Simulation summary

compound, method, energy relative to the P31c phase [meV atom⁻¹]
willemite-II Si3N4, PET-OMat-S+D3(BJ) (machine-learned potential), 71.42